Computed values

DFT-PBEsol gives Sr2PdLi [P4/mmm] an E_form of -0.24 eV atom⁻¹.
PBE+U predicts that EuHgGe (europium mercury germanide) [Imm2] has a total magnetic moment per atom of 2.38 μB/atom.